Simulation summary

## α-cristobalite SiO2(101) with 4.9 single silanols per nm², band of the bend of OH bonded to Si (the lower in wavenumber of 2 such; one mode per cell) at the reacting site after the step O-HfCl3* + iPrOH → O-HfCl2(OiPr)* + HCl (earlier: HfCl4 binds at O-H and loses Cl as HCl), 1.6 nm² cell
r2SCAN+rVV10 results
remark: the product may have lower forms
contribution of the assigned motion to the band: 69 %

## hydroxylated ($\bar{1}$11) surface of monoclinic HfO$_2$ with 2.3 terminal OH/nm² and 2.3 bridging OH/nm², band of the bend of OH bonded to two Hf (mixed with the skeletal bend at Mo bonded to five F and two O; symmetric Mo-F stretch of F bonded to Hf and Mo; the lower in wavenumber of 2 such; one mode per cell) at the reacting site before the step O-MoF5* + H2O → O-MoF4(OH)* + HF (earlier: MoF6 binds at O-H and loses F as HF), 1.3 nm² cell
r2SCAN+rVV10 results
remark: other bonds also changed, which the equation doesn't show; less sure, as it couples to atoms that were held
contribution of the assigned motion to the band: 38 %